Computed values

DFT (PBEsol) gives rhombohedral HgZn2S3 (space group R3m) (remark: without LO-TO splitting) a top zone-centre optical mode of 335 cm^-1. HSE12s gives the (110) surface of tetragonal HfPd2Au (space group P4/mmm) (d_slab = 12.1 Å) a calculated energy band gap of 0.00 eV.